DFT results

Mg2(OH)3Cl (space group Pnma) by r2SCAN -> conduction-band effective mass 0.44 m_0